{"formula": "extra H atom at an interstitial site near the amorphous Al2O3/amorphous SiO2 interface", "case": "4.9 Å inside a-Al2O3 from interface 2, coordinated by 1 O (q = +1) or 2 Al (q = -1)", "xc": "DFT-HSE06", "remark": "one site in one model; a metastable level; the H stays a proton, with its electrons on the stack's own atoms; this method missed its lab check; includes rebonding", "vertical level above valence band of amorphous Al2O3 (charge 0 to +1) [eV]": 2.68, "relaxation energy after the vertical transition (charge 0 to +1) [eV]": 2.64, "mass-weighted displacement ΔQ between the charge states (+1/0) [amu^½ Å]": 10.9}